First-principles data

Q: What does ωB97X-D3(BJ) give for the gas-phase ligand exchange Ir(EtCp)(CO)2 + Al(CH3)3 → Ir(CH3)(CO)2 + Al(EtCp)(CH3)2?
A: The Ir-C distance (new bond, first product) is 2.06 angstrom, the Mayer bond order of the new Ir-C bond in the first product is 0.90, the Hirshfeld charge of Ir in the first product is 0.12 e, the Al–C internuclear separation for the new bond in the second-listed product is 2.25 angstrom, the Mayer bond order (MBO) of the newly formed Al–C bond in the second product is 1.87 and the Hirshfeld charge on Al in the second product is 0.48 e.